Computed values

| formula | symmetry | functional | shear modulus [GPa] | Young's modulus [GPa] |
|---|---|---|---|---|
| Ba16PbMn7I48 | P-1, No. 2 | r²SCAN+U+rVV10 | 9 | 24 |